DFT results

PtSnTi₂Se₈ (space group P2/m)
functional: r2SCAN meta-GGA
remark: doubtful: it includes the strain energy of another functional's geometry
formation energy per atom: -0.8 eV atom⁻¹

SnTi₃ (space group Pm3̄n)
functional: revTPSS
remark: doubtful: it includes the strain energy of another functional's geometry
formation energy per atom: -0.4 eV atom⁻¹

Cd₃Be₂STe₄ (space group R3m)
functional: DFT (PBEsol)
formation energy per atom: -0.3 eV atom⁻¹

Na2HgBr4 (space group Cmmm)
functional: PET-OMAD-S+D3(BJ) (machine-learned potential)
formation energy per atom: -1.3 eV atom⁻¹